Simulation summary

r²SCAN+rVV10 run on monoclinic Nb1 Pb1 Te6 (No. 12) finished: barrier height for layer gliding = 5.28 meV/Å^2, sliding barrier ΔE_slide (larger value if there are two inequivalent gaps) = 5.28 meV/Å^2
r2SCAN run on orthorhombic B6 Nb5 (No. 65) finished: modulus of elasticity in shear = 214 GPa, Young's modulus = 511 GPa
r²SCANh run on cubic Cu7 La8 O24 Y1 (No. 221) finished: V/N = 11.8 Å^3/atom
r2SCAN run on Nb2MoCr (Immm), interstitial H finished: binding energy (BE) of one additional H atom = 0.37 eV, volume change on inserting one H atom = 1.1 Å^3, H-induced change in net cell magnetic moment (one atom added) = 0.06 μB
r2SCAN run on chalcopyrite copper aluminum selenide (No. 122), Vac_Cu (q = 0) center finished: change in net spin moment caused by a single vacancy = 0.00 μB
HSE06+D3 run on Zn3BeSe4 (I-42m) finished: heat of formation = -0.85 eV per atom
r2SCAN run on tetragonal N5 Ta1 Y4 (001) surface (No. 79) finished: r2SCAN-calculated energy of nondissociative adsorption of H₂ = -0.13 eV
r²SCAN+U run on BiZn2FeTi2(PO4)6 (R3) (remark: the magnetic order is undecided) finished: net spin moment = 0.14 μB per atom